## Mn3Co2Si3 (P63/mcm)
r2SCAN results
maximum atomic magnetic moment μ_max: 3.18 Bohr magnetons
magnetic polarization J: 1.27 T
absolute value of the spin polarization at EF: 14 %
lowest energy among non-FM spin configurations, referenced to FM: 25.3 meV per magnetic atom

## Ta2Sc6C7 (Fm-3m)
r2SCAN results
remark: the magnetic order is undecided
maximum atomic magnetic moment μ_max: 0.03 Bohr magnetons
magnetic polarization J: 0.06 T
absolute value of the spin polarization at EF: 47 %

## La3Ge2 (R-3)
r2SCAN results
remark: the magnetic order is undecided
maximum atomic magnetic moment μ_max: 0.09 Bohr magnetons
magnetic polarization J: 0.06 T
absolute value of the spin polarization at EF: 0.00 %

## IrIn2O6 (P4_2/mnm)
r2SCAN results
maximum atomic magnetic moment μ_max: 0.38 Bohr magnetons
magnetic polarization J: 0.00 T
lowest energy among non-FM spin configurations, referenced to FM: -18 meV per magnetic atom

## Fe3Co2Si3 (P63/mcm)
r2SCAN results
maximum atomic magnetic moment μ_max: 2.25 Bohr magnetons
magnetic polarization J: 0.96 T
absolute value of the spin polarization at EF: 38 %
lowest energy among non-FM spin configurations, referenced to FM: 33 meV per magnetic atom

## Cu16AgLa15O48 (R32)
r²SCAN+U results
maximum atomic magnetic moment μ_max: 0.77 Bohr magnetons
magnetic polarization J: 0.01 T
absolute value of the spin polarization at EF: 43 %
lowest energy among non-FM spin configurations, referenced to FM: -128 meV per magnetic atom

## RuZr3Ba24O31S (P4mm)
r2SCAN results
maximum atomic magnetic moment μ_max: 2.07 Bohr magnetons
lowest energy among non-FM spin configurations, referenced to FM: -2 meV per magnetic atom

## Lu2MnRhO6 (P-1)
HSE06 results
maximum atomic magnetic moment μ_max: 3.30 Bohr magnetons
magnetic polarization J: 0.00 T
lowest energy among non-FM spin configurations, referenced to FM: -3 meV per magnetic atom